DFT results

Compound & Space group & System & Theory & Remark & ΔE$_{sub}$ [eV] \\
\hline
MgZnSn2O6 & R3 & Al substituting for Zn, 1 in 4 & PBEsol+D3 & doubtful: it includes the strain energy of another functional's geometry & -2.25 \\